Computed values

DD-PBE0 gives substitutional N on the O site in amorphous Ga-Zn-O (Ga:Zn = 1:5) (fourfold O site in the pristine host with Ga at 1.82 Å and Zn at 1.94, 2.07 and 2.11 Å, EF = EC, ½N₂ and ½O₂ as references) (remark: a learned potential made the glass; not checked against measurements, and a related check on crystals missed; one site in one model; includes a lasting rearrangement of the glass) a formation energy in charge state +1 of 6.03 eV and a formation energy in charge state -1 of 3.25 eV.

hybrid DFT (HSE06) predicts that Cl on O's site in amorphous In-Zn oxide (In:Zn = 5:1) (at an O site originally bonded to Zn at 1.93 Å, In at 2.10 Å, In at 2.14 Å, Fermi level at the conduction band minimum, against ½Cl2 and ½O2) (remark: a learned potential made the glass; not checked against measurements; one site in one model) has a formation energy in charge state +1 of 0.42 eV.

HSE06 (relaxed in HSE06) gives one added water molecule (whole or as two hydroxyls) in amorphous InGaZnO4 (at a site beside a void where it rests at charge 0 as two hydroxyls, with O bonded to Ga at 1.87 Å, In at 2.23 Å, and O bonded to Zn at 1.99 Å, In at 2.12 Å, Fermi level at the conduction band minimum, against water vapour) (remark: a learned potential made the glass; not checked against measurements, and a related check on crystals missed; without dispersion; one site in one model) a formation energy in charge state 0 of -0.74 eV.

r²SCAN+rVV10//rev-vdW-DF2 gives atomic Ni adsorbed on Al/Ni-terminated NiAl(110) precovered with 6.4 CH per nm² (slab cell with a surface area of 0.94 nm²) (remark: the same calculation in rev-vdW-DF2 missed its lab check on clean surfaces; the layer rearranges into a lower form than its reference) a formation energy relative to the Ni bulk phase of 0.35 eV and a change in E_ads with respect to the pristine surface (positive = less strongly bound) of -0.85 eV.

RPBE//rev-vdW-DF2 predicts that adsorbed CCHCC on Ru(10-11) (remark: the same calculation in rev-vdW-DF2 missed its lab check) has a formation energy ΔEf with respect to gaseous CH₄ and H₂ of 5.50 eV.

HISS gives an O vacancy near the interface of monoclinic HfO₂(001) on amorphous SiO₂ (0.6 Å into the amorphous SiO2 from interface 2, at a site bonded to 1 Hf + 1 Si, Fermi level at the VBM of monoclinic HfO2, against O2 molecules) (remark: one site in one model; not converged with the cell's size; not checked against measurements) a defect formation energy in charge state +2 of -2.52 eV.

DD-PBE0 gives F_O in amorphous In-Ga-Zn-O (In:Ga:Zn = 2:1:1) (Fermi level at the conduction band edge, reference states ½F₂ and ½O₂, oxygen site with original nearest neighbors Ga (1.87 Å) and In (2.05, 2.14 Å)) (remark: a learned potential made the glass; not checked against measurements; one site in one model) a formation energy in charge state +1 of -0.10 eV.

r²SCAN+rVV10//rev-vdW-DF2 gives Ta(NH2)Br adsorbed on N-terminated ε-TaN(10-11) (remark: the same calculation in rev-vdW-DF2 missed its lab check) an E_f (vs. Ta(s), HBr(g), NH₃(g), H₂(g)) of -3.54 eV.

r²SCAN+rVV10//rev-vdW-DF2 predicts that PF2O adsorbed on Pt(111) (remark: the same calculation in rev-vdW-DF2 missed its lab check) has a formation energy relative to H₂O(g), PH₃(g), HF(g) and H₂(g) of -3.14 eV.

DFT (r2SCAN) gives N on O's site in amorphous In-Ga-Zn oxide (In:Ga:Zn = 3:1:1) (at an O site originally bonded to Ga at 1.85 Å, Ga at 1.95 Å, In at 2.16 Å, Fermi level at the conduction band minimum, against ½N2 and ½O2) (remark: a learned potential made the glass; not checked against measurements, and a related check on crystals missed; a single hole may be bound too weakly; one site in one model) a formation energy in charge state 0 of 4.20 eV.

r²SCAN+rVV10//rev-vdW-DF2 gives CF2 adsorbed on Rh(211) (remark: the same calculation in rev-vdW-DF2 missed its lab check; the slab's lower magnetic state isn't used) a reaction energy to form it from the gases HF, CH₄ and H₂ of 1.59 eV.

r²SCAN+rVV10//rev-vdW-DF2 gives Mo(NH)F4 adsorbed on Mo/N-terminated β-Mo2N(001) (remark: the same calculation in rev-vdW-DF2 missed its lab check) an E_f (vs. Mo(s), HF(g), NH₃(g), H₂(g)) of -6.43 eV.

optB88-vdW//rev-vdW-DF2 gives adsorbed CHCCH on Mo(321) (remark: the same calculation in rev-vdW-DF2 missed its lab check) a formation energy ΔEf with respect to gaseous CH₄ and H₂ of 2.15 eV.

r²SCAN+rVV10//rev-vdW-DF2 predicts that CH2CH adsorbed on Co(0001) (remark: the same calculation in rev-vdW-DF2 missed its lab check) has a formation energy ΔEf with respect to gaseous CH₄ and H₂ of 2.09 eV.

rev-vdW-DF2 predicts that Ti(cyclo[CCHCHCHCH])Cl3 adsorbed on Al-terminated Al3Ti(110) (remark: this method missed its lab check) has an E_f (vs. Ti(s), CH₄(g), HCl(g), H₂(g)) of -0.11 eV.

hybrid DFT (HSE06) gives N_O in amorphous In-Ga-Zn-O (In:Ga:Zn = 2:3:1) (site: O, original coordination: 2 Ga (1.85, 2.02 Å) + 1 In (2.09 Å), Fermi level: CBM, reference states: ½N₂ and ½O₂) (remark: a learned potential made the glass; not checked against measurements, and a related check on crystals missed; a single hole may be bound too weakly; one site in one model) a formation energy in charge state 0 of 4.58 eV.

HISS predicts that interstitial O atom in the vicinity of the a-Al₂O₃/a-InGaZnO₄ interface (5.0 Å into the amorphous Al2O3 from interface 2, bonded to 2 Al + 1 O at charge 0, bonded to 3 Al at charge -2, Fermi level at the VBM of amorphous InGaZnO4, against O2 molecules) (remark: one site in one model; not converged with the cell's size; not checked against measurements) has a defect formation energy in charge state -1 of 3.68 eV.

RPBE//rev-vdW-DF2 gives Al(Me-amd)Cl adsorbed on Al/Ir-terminated IrAl(110) (Me-amd: N,N'-dimethylacetamidinate) (remark: the same calculation in rev-vdW-DF2 missed its lab check) a ΔE_form, energy zero set by solid Al and CH₄, NH₃, HCl and H₂ gases of 2.47 eV.

RPBE//rev-vdW-DF2 gives cyclo[CH(O)CH2CH2CHCHCH2CH2CH] adsorbed on Ir(111) (remark: the same calculation in rev-vdW-DF2 missed its lab check; some starts fell apart, so it may be short-lived) a reaction energy to form it from the gases H₂O, CH₄ and H₂ of 10.50 eV.

RPBE//rev-vdW-DF2 predicts that TiCl adsorbed on Si-terminated C54-TiSi2(111) precovered with 8.8 Si per nm² (1.36 nm² cell) (remark: the same calculation in rev-vdW-DF2 missed its lab check on clean surfaces) has a formation energy referenced to solid Ti and gas-phase HCl and H₂ of -2.19 eV and a change in E_ads with respect to the pristine surface (positive = less strongly bound) of -0.01 eV.

DD-PBE0 gives an interstitial O2 molecule in amorphous In2O3 (at a site beside a void where it rests at charge 0 as a triplet O2 molecule, with O bonded to no metal, and O bonded to no metal, Fermi level at the conduction band minimum, against O2 gas) (remark: a learned potential made the glass; not checked against measurements, and a related check on crystals missed; without dispersion; one site in one model) a formation energy in charge state 0 of 0.97 eV and a formation energy in charge state -1 of 1.12 eV.

optB88-vdW//rev-vdW-DF2 predicts that MoI₂* on Si-terminated Mo₃Si(110) (remark: the same calculation in rev-vdW-DF2 missed its lab check) has a formation energy referenced to solid Mo and gas-phase HI and H₂ of -2.96 eV.

HISS gives an O vacancy near the interface of HfO₂/SiO₂ on the Si(001) substrate (2.7 Å into the amorphous HfO2 from interface 2, the first interface of SiO2 with HfO2, at a site bonded to 3 Hf, Fermi level at the VBM of Si, against O2 molecules) (remark: one site in one model; not checked against measurements) a defect formation energy in charge state +1 of 6.06 eV and a defect formation energy in charge state 0 of 7.01 eV.

r²SCAN+rVV10//rev-vdW-DF2 gives Ru(CH3CH(CH2)CH3)F4 adsorbed on Al-terminated RuAl(100) (remark: the same calculation in rev-vdW-DF2 missed its lab check) an E_f (vs. Ru(s), CH₄(g), HF(g), H₂(g)) of -2.50 eV.